{"compound": "isolated slab with 6 metal-atom layers built from bulk P21/c ZrO2 in the (-111) orientation", "system": "bare, doped with 1 Ge for Zr per 44 Å² cell, dopants in the outermost cation layer", "method": "one-shot HSE06 on r2SCAN+rVV10 orbitals and geometries", "remark": "not checked against measurements", "Ge doping energy ΔE with uptake of GeO2 (rutile) and release of ZrO2 (monoclinic) [eV per Ge]": 0.673}